Simulation summary

Within r2SCAN, the (100) TiTaSb surface [I4/mmm, #139] (6.0 Å thick layer) is found to have a surface energy of 1.8 J/m2.
BeZn2Te3 [Imm2, #44] was studied in PBEsol, where its volume equals 26 Å³/atom.
Within HSE06+D3, a 2D sheet of GeSbTe3 [R-3, #148] (2L) is found to have a calculated band gap of 0.9 eV.
the (010) Pd4Te surface [Fdd2, #43] (9.9 Å thick layer) was studied in vdW-DF-cx, where its density of states within about 0.2 eV of the Fermi level equals 0.854 states/eV per atom.
The (001) surface of LaFeAl4 [Pmma] (13.8 Å film) was studied in SevenNet-l3i5 (machine-learned potential), where its surface energy equals 0.8 J/m2.
Within LDA, the (100) surface of Hf2Si [I4/mcm] (6.5 Å film) is found to have a density of states within about 0.2 eV of the Fermi level of 0.812 states/eV per atom.
Within r2SCAN, a neutral fluorine monovacancy (site 3 of 3) in PdGaF6 [P-1, #2] (cell size N_atoms = 32) (remark: doubtful: the result may have an error that comes from the set-up or the analysis) is found to have a mean outward shift of the defect site's first shell of neighbours of 0.247 Å.
the (110) TaNb2W3 surface [P4/mmm, #123] (4.5 Å thick layer) was studied in HISS+SOC, where its work function equals 4.7 eV.
Within PBEsol, the (11-20) SnGe8C surface [R3m, #160] (5.9 Å thick layer) is found to have a surface energy of 0.6 J/m2.
Within PBEsol, Ga substituting for Hg (site 1 of 2) in MgHg3Se4 [I-42m] (1 in 12) is found to have a substitution energy of -0.3 eV.
A (100)-oriented slab of MgAg2Cu (thickness ≈ 10 Å, indexed as {110} in the underlying tetragonal cell) was studied in mBEEF (remark: doubtful), where its work function equals 4.1 eV.
Within r2SCAN, a neutral B interstitial in Nb5Si4 [P63/mcm] (36-atom cell) is found to have a largest shift of a host atom of 0.369 Å.
Neutral antisite gallium on the germanium sublattice in Y8GaGe3Te4 [R-3m, #166] (cell size N_atoms = 32) was studied in HSE06, where its density of states within about 0.4 eV of the Fermi level equals 0.351 states/eV per atom.
Ga substituting for W in SrWO4 [C2/c] (1 in 4) was studied in HSE06, where its calculated widest gap near the Fermi level equals 3.263 eV, its calculated gap between filled and empty levels equals 0.438 eV, its net spin moment of the cell equals 3 μB and its largest spin moment on one atom equals 0.681 μB.
A lead-on-aluminum substitution in Ti2Pd9Al [P4/mmm, #123] (on 1 of 4 sublattice sites) was studied in r2SCAN, where its lattice constant a equals 3.902 Å, its lattice constant c equals 11.72 Å, its mean distance from the doped site to its 12 nearest neighbours equals 2.843 Å and its change in volume per atom equals 1.353 %.
Within SG4, the (010) NbVMo3 surface [Cmcm, #63] (15.6 Å thick layer) is found to have a work function of 3.7 eV.
Within LDA, neutral antisite nitrogen on the carbon sublattice in Hf4Ti2CN5 [P3m1, #156] (cell size N_atoms = 48) is found to have a density of states within about 0.4 eV of the Fermi level of 0.319 states/eV per atom.
Within r2SCAN, Mg15AlPt8 [Imm2] is found to have a lattice constant a of 8.863 Å, a lattice constant b of 11.23 Å and a lattice constant c of 8.969 Å.
A tin-on-gallium substitution in Sr3Ga3Ge2TaO14 [P321, #150] (on 1 of 6 sublattice sites) was studied in MACE-MPA-0+D3(BJ) (machine-learned potential), where its substitution energy equals 1.1 eV.
Within r2SCAN, InGaB2P4 [Amm2, #38] is found to have a lattice constant a of 3.539 Å, a lattice constant b of 7.101 Å and a lattice constant c of 10.71 Å.
Within r2SCAN+SOC, the (100) Ta5Mo surface [C2/m, #12] (9.8 Å thick layer) (remark: doubtful: it includes the strain energy of another functional's geometry) is found to have a surface energy of 2.8 J/m2.
Within GW (G0W0 from PBEsol), Ti4CO3 [Pm-3m] is found to have a density of states within about 0.4 eV of the Fermi level of 0.578 states/eV per atom.
Within OFR2, TiW2Al9 [Fmmm, #69] (remark: doubtful: it includes the strain energy of another functional's geometry) is found to have an energy of mixing from TiAl3 and WAl3 in the I4/mmm structure of -37.35 meV/atom.
CaGeO3 perovskite [Pnma, #62] was studied in TASK, where its calculated widest gap near the Fermi level equals 3.422 eV and its calculated gap between filled and empty levels equals 3.422 eV.